| Compound | Symmetry | Method | Theoretical band gap [eV] |
|---|---|---|---|
| Cu₂InAlTe₂Se₂ | P1 | HISS | 1.98 |